Within ωB97M-V//ωB97X-D3(BJ), gaseous ZnF(acac) (name: (acetylacetonato)fluorozinc) is found to have a proportion of C 2p character in the extra electron's orbital in the optimised anion structure of 63 %, a proportion of O 2p character in the extra electron's orbital in the optimised anion structure of 23 %, a proportion of H 1s character in the extra electron's orbital in the optimised anion structure of 9 %, a weight of the relaxed anion's excess-electron orbital outside the span of the occupied free-atom shells of 5 % and an RMS radius of the excess-electron orbital in the relaxed anion of 2.1 Å. gaseous Fe(CO)5 (name: pentacarbonyliron) was studied in ωB97M-V//ωB97X-D3(BJ), where its proportion of C 2p character in the extra electron's orbital in the optimised anion structure equals 33 %, its proportion of Fe 3d character in the extra electron's orbital in the optimised anion structure equals 32 %, its proportion of O 2p character in the extra electron's orbital in the optimised anion structure equals 18 %, its proportion of C 2s character in the extra electron's orbital in the optimised anion structure equals 12 %, its weight of the relaxed anion's excess-electron orbital outside the span of the occupied free-atom shells equals 4 % and its RMS radius of the excess-electron orbital in the relaxed anion equals 1.8 Å.